DFT results

formula  symmetry  functional  result
cubic RuGaSr$_{2}$O$_{6}$  Fm$\bar{3}$m  r2SCAN  ⟨q$_{Bader}$⟩(Sr) 1.64 e; ⟨q$_{Bader}$⟩(Ga) 2.06 e; ⟨q$_{Bader}$⟩(Ru) 2.12 e; ⟨q$_{Bader}$⟩(O) -1.24 e
monoclinic NbAsO$_{4}$  P2$_{1}$  r2SCAN  CBM effective mass 1.60 m_0